formula; symmetry; case; theory; remark; result
AgAlSnS4; I-4, no. 82; ε_biax = +0.8% in the (001) plane; PBEsol; without LO-TO splitting; highest-frequency Γ mode without LO–TO splitting 441 cm^-1
CuPN2; I-42d; +0.8% uniaxial strain along [001]; r2SCAN; -; volume per atom 9.6 A^3/atom
ordered Ge0.75Si0.25O2; R-3, no. 148; -; HSE06; doubtful: it includes the strain energy of another functional's geometry; E_f -1.67 eV/atom
Ca2LaTaO6; C2/m, no. 12; -; HSE06; -; ⟨d⟩ from the Ca site to its 5 NNs 2.393 angstrom
GaAl4As4P; I-4m2, no. 119; -; PET-OMat-S (machine-learned potential); -; "C44 52.77 GPa; polycrystalline Poisson's ratio ν (Hill average) 0.249; HV (empirical estimate) 6.232 GPa; polycrystalline longitudinal elastic wave velocity vl 5.800 km/s; transverse sound velocity vt of the polycrystalline aggregate 3.355 km/s; Debye temperature derived from elastic moduli 389.8 K"
Sr8RuPt3; Pm-3m, no. 221; -; TM; -; calculated band gap Eg 0.00 eV
MgCd3Se2Te2; Amm2; -; r2SCAN; -; volume per atom 31.4 A^3/atom
Rb2NaTa3O9; P-3m1; -; r2SCAN; -; electron band mass 0.42 m0
TiMoGe; P4/nmm, no. 129; -; r2SCAN; -; volume per atom 15.4 A^3/atom
Y2ZnGe3; P-6m2, no. 187; -; PBEsol; without LO-TO splitting; highest-frequency Γ mode without LO–TO splitting 252 cm^-1
In3GaAlP5; Cm, no. 8; P = 6 GPa; r2SCAN+D3(BJ)-ATM; -; calculated min. direct gap 2.002 eV
Cs3NaMoWO8; P3m1; -; r2SCAN; -; E_f -2.32 eV/atom